CuSbS$_{3}$ (P2$_{1}$/c) / r2SCAN+rVV10 with independent particles and HSE06's gap / spread of the absorption onset energy E$_{onset}$ between polarisations: 0.32 eV / high-frequency dielectric constant ε$_{∞}$ in the independent-particle approximation: 9.36 / α at λ = 589 nm: 3.95 per μm
CaMnSnO$_{4}$ (Pnma) / r2SCAN+U with independent particles and r2SCAN+U's gap / spread of the absorption onset energy E$_{onset}$ between polarisations: 0.65 eV / high-frequency dielectric constant ε$_{∞}$ in the independent-particle approximation: 4.27 / α at λ = 589 nm: 1.96 per μm / theoretical maximum solar cell efficiency for a film 50 nm thick: 1.3 %